compound & symmetry & system & functional & remark & ⁷⁵As hyperfine principal component A$_{1}$ (ordered by increasing magnitude) [MHz] & intermediate-magnitude principal value of the ⁷⁵As hyperfine tensor [MHz] & ⁷⁵As principal hyperfine coupling constant of largest magnitude [MHz] \\
\hline
zinc-blende GaAs & F-43m & Hf on Ga's site, charge 0, spin 1/2, about D2 symmetry, nucleus: As with 3 Ga at 2.45 to 2.46 Å and 1 Hf at 2.58 Å, 2.58 Å from the atom with the most spin, mean of 4 alike & HSE & the isotropic part lacks core polarization; in a test radical the isotropic part was over 25% off the all-electron value & -40.8 & -45.9 & -49.3 \\